Compound, Space group, Case, Theory, Calculated VBM–CBM gap [eV]
HfIn3N4, "Pm-3m, #221", +0.8% (110) biaxial strain, HSE06 hybrid DFT, 0.00